r2SCAN+D3(BJ) predicts that the Li(i)⁰ defect in rhombohedral Ag1 Bi1 Cl6 Li2 (space group R3, rhombohedral) (30-atom simulation cell) has a net spin moment of the cell of 1 μB and a largest spin moment on one atom of 0.397 μB.

r²SCAN gives monoclinic Cr1 O4 U1 (space group P21/c, monoclinic) a largest spin moment on one atom of 2.808 μB.

r²SCAN predicts that tetragonal As4 Ca2 Mn1 Pd3 (space group P-4m2, tetragonal) has a density of states within about 0.4 eV of the Fermi level of 0.353 states/eV per atom, a spin polarisation near the Fermi level of 1.76 % and a largest spin moment on one atom of 4.038 μB.

r²SCAN predicts that hexagonal Au2 In1 Sb1 (space group P-6m2, hexagonal) has a density of states within about 0.2 eV of the Fermi level of 0.326 states/eV per atom and a mean Fermi velocity of 9.691 10⁵ m/s.

r2SCAN+SOC gives the (100) surface of TaRu2Ge (space group I4/mmm) (4.1 Å film) a work function of 4.35 eV.

r²SCAN predicts that a neutral Si vacancy (next to 3 Ti and 3 W) in WTi5C4Si2 (space group P3m1) (48-atom cell) has a density of states within about 0.4 eV of the Fermi level of 0.344 states/eV per atom.

HSE06 predicts that a neutral S vacancy (site 2 of 2) in Y6BiAs2S3 (space group P-1) (36-atom cell, from the pure elements) (remark: doubtful: it includes the strain energy of another functional's geometry) has a defect formation energy of 4.52 eV.

PBEsol predicts that tetragonal In5 Sc1 Zr4 (space group P4/mmm, tetragonal) has a bulk modulus of 98 GPa.